Simulation summary

Calculations on α-tantalum hemicarbide (space group P3̄m1) with r²SCAN yield an a-axis length of 3.110 Å, a lattice parameter c of 4.943 Å, a density of 15.00 g/cc and a ⟨d_NN⟩ of 2.190 Å. Experimentally, it has a = 3.1, c = 4.94 Å (CdI2 type (C6)) and a density of 15.1 g/cm³ (298 K).
Calculations on SiP₂O₆F₂ (space group P3̄) (+0.75% equibiaxial strain in (0001)) with rev-vdW-DF2 yield an electron effective mass of 0.55 mₑ.
With r2SCAN+D3(BJ), we obtain for LuSe₅ (space group Cmcm) (-1.5% equibiaxial strain in (010)) a density of states within about 0.4 eV of the Fermi energy of 0.411 states/eV per atom, a strain energy of 4.391 meV/atom and an avg. in-plane stress (+ = tension) of -1.855 GPa.
With r²SCAN, we obtain for FeCoSi (space group P63/mmc) an a-axis length of 3.949 Å, a lattice parameter c of 4.927 Å, a density of 7.129 g/cc and a ⟨d_NN⟩ of 2.341 Å.
Calculations on CdIn4Sb4S (space group R3m) with PET-OMat-S (machine-learned potential) yield a bulk modulus K of 39 GPa.
With PET-OMat-S (machine-learned potential), we obtain for ordered Mg₀.₂₅Cd₀.₅Zn₀.₂₅Te (space group R3m) (ordered, space group R3m, 30% unlike pairs) a bulk modulus K of 36 GPa.
Calculations on CsNa₂P (space group R3̄m) with GGA-PBEsol yield an E_form of -0.26 eV per atom.
With PET-OMat-S (machine-learned potential), we obtain for Ag₂CuSnTe₄ (space group Aem2) a G_VRH of 10.37 GPa, an aggregate Young's modulus Y (VRH) of 28.72 GPa, a highest phonon frequency at q = 0 for the cell used in the calculation of 168.0 cm⁻¹, an energy relative to the I4̄2m ordering of -5.089 meV/atom, a Poisson's ratio (Voigt–Reuss–Hill average) of 0.385 and a v_L (polycrystal) of 3.048 km/s.